Simulation summary

triclinic La$_5$B$_2$N$_4$O$_2$ (No. 2) by r2SCAN meta-GGA => electronic DOS in a window of about ±0.4 eV centered on the Fermi energy 0.243 states/eV per atom